Simulation summary

compound  space group  case  functional  average DOS within approximately ±0.2 eV of the Fermi level [states/eV per atom]  highest spin magnetic moment among all atomic sites [Bohr magnetons]
TiSi$_2$C$_2$Sn  P3m1  8 GPa  PBE  0.416  0.123